Simulation summary

In$_3$AlAsSb$_3$ (R3m)
functional: DFT-PBEsol
D(E) averaged from about 0.2 eV below to about 0.2 eV above E$_F$: 0.489 states/eV per atom

ZnSnO3 (Cm)
functional: MACE-MPA-0 (machine-learned potential)
shear modulus (VRH average): 33.81 GPa
Young's modulus (Voigt–Reuss–Hill average): 90.96 GPa

L12 Pt3Ni (Pm-3m), +0.5% biaxial strain in the (001) plane
functional: DFT-PBE
cell volume per atom: 15 Å3/atom

In$_2$MoO$_6$ (P4$_2$/mnm)
functional: CHGNet 0.3.0 (machine-learned potential)
cell volume per atom: 13 Å3/atom